We ran r2SCAN+rVV10 on the etch step (*O)3Si(SH) + H2O(g) → (*O)3Si(OH) + H2S(g) (H2O replacing SH) on hydroxylated α-cristobalite SiO2(101) (4.9 OH/nm², single silanols) (1.63 nm² slab model) (remark: this method missed its lab check on barriers; a higher saddle may lie on the way) and found that its intrinsic activation barrier (referenced to the adsorbed reactants) is 1.32 eV, its ΔETS vs. isolated reactants is 0.56 eV and its energy barrier for the back reaction from the adsorbed product complex is 1.44 eV.

We ran HSE06-D3(BJ)//r2SCAN+rVV10 with a ωB97M-V cluster correction on the etch step (*Si)GeH2(OH) + HCl(g) → *SiH + GeH2Cl(OH)(g) (HCl breaking the last Ge-Si back bond) on Si(111) surface with each topmost Si atom bonded to one H atom (1.15 nm² slab model) (remark: r2SCAN+rVV10 missed its lab check on barriers) and found that its intrinsic activation barrier (referenced to the adsorbed reactants) is 1.92 eV, its ΔETS vs. isolated reactants is 1.54 eV and its energy barrier for the back reaction from the adsorbed product complex is 2.13 eV.